r²SCAN run on RbSn4O8 (I4/m, tetragonal) finished: volume = 14.5 A^3/atom
r2SCAN+U+rVV10 run on CuMnCl3 (Pnma, orthorhombic) finished: magnetic moment = 0.00 μB/atom